Computed values

Calculations on cubic Rh (space group Fm-3m, cubic) (in tension along [110], other stresses relaxed) with DFT (r2SCAN) yield a bond length d of the most stretched Rh–Rh pair at a tensile strain of 0% of 2.687 Å, a bond length d of the most stretched Rh–Rh pair at a tensile strain of 1% of 2.714 Å, a bond length d of the most stretched Rh–Rh pair at a tensile strain of 2.5% of 2.754 Å, a bond length d of the most stretched Rh–Rh pair at a tensile strain of 5% of 2.822 Å, a bond length d of the most stretched Rh–Rh pair at a tensile strain of 7.5% of 2.889 Å and a bond length d of the most stretched Rh–Rh pair at a tensile strain of 8.8% of 2.922 Å.